C (carbon) (Fd-3m, No. 227), substitutional Cl (ClC), charge -2, spin 1/2, about Cs symmetry, nucleus: C with 3 C at 1.48 to 1.49 Å and 1 Cl at 2.06 Å, with the most spin
functional: hybrid DFT (HSE06)
principal ¹³C hyperfine value (smallest in size): 119 MHz
principal ¹³C hyperfine value (middle in size): 120 MHz
principal ¹³C hyperfine value (largest in size): 302 MHz
core-polarization part of the isotropic ¹³C hyperfine coupling: -73.0 MHz

4H-silicon carbide, O–vacancy defect pair (O_i–V_Si), 4H polytype, charge +1, spin 1/2, on the hexagonal site of Si, about Cs symmetry, nucleus: C with 4 Si at 1.88 to 1.89 Å, 2.89 Å from the atom with the most spin
functional: hybrid DFT (HSE06)
remark: a lower, rearranged state exists
principal ¹³C hyperfine value (smallest in size): 11.3 MHz
principal ¹³C hyperfine value (middle in size): 11.5 MHz
principal ¹³C hyperfine value (largest in size): 24.3 MHz
core-polarization part of the isotropic ¹³C hyperfine coupling: -4.25 MHz

β-silicon nitride (P63/m, No. 176), vacancy–C defect pair (VSi–CSi), charge 0, spin 1, about C1 symmetry, nucleus: C with 3 N at 1.28 to 1.43 Å, part of the defect, 3.46 Å from the atom with the most spin
functional: hybrid DFT (HSE06)
remark: the ground state is unsure
principal ¹³C hyperfine value (smallest in size): -0.61 MHz
principal ¹³C hyperfine value (middle in size): -1.33 MHz
principal ¹³C hyperfine value (largest in size): -1.42 MHz
core-polarization part of the isotropic ¹³C hyperfine coupling: 0.23 MHz

diamond cubic silicon (Fd-3m, No. 227), C–Pt defect pair (C_i–Pt_Si), charge -1, spin 1/2, about Cs symmetry, nucleus: C with 3 Si at 1.81 to 1.87 Å, part of the defect and with the most spin
functional: hybrid DFT (HSE06)
principal ¹³C hyperfine value (smallest in size): 7.56 MHz
principal ¹³C hyperfine value (middle in size): 8.95 MHz
principal ¹³C hyperfine value (largest in size): 161 MHz
core-polarization part of the isotropic ¹³C hyperfine coupling: -60.2 MHz

2H-aluminum nitride, C interstitial (C_i), charge +1, spin 1/2, about Cs symmetry, nucleus: C with 1 N at 1.24 Å and 2 Al at 1.95 to 1.96 Å, part of the defect, 1.24 Å from the atom with the most spin
functional: hybrid DFT (HSE06)
principal ¹³C hyperfine value (smallest in size): -48.6 MHz
principal ¹³C hyperfine value (middle in size): 50.0 MHz
principal ¹³C hyperfine value (largest in size): -54.9 MHz
core-polarization part of the isotropic ¹³C hyperfine coupling: -35.6 MHz

α-quartz SiO2 (P3221), As on Si's site next to C on Si's site, charge 0, spin 1/2, about C1 symmetry, nucleus: C with 4 O at 1.38 to 1.40 Å, part of the defect, 2.95 Å from the atom with the most spin
functional: hybrid DFT (HSE06)
remark: this charge is never the stable one
principal ¹³C hyperfine value (smallest in size): -7.20 MHz
principal ¹³C hyperfine value (middle in size): -12.7 MHz
principal ¹³C hyperfine value (largest in size): -13.3 MHz
core-polarization part of the isotropic ¹³C hyperfine coupling: 0.45 MHz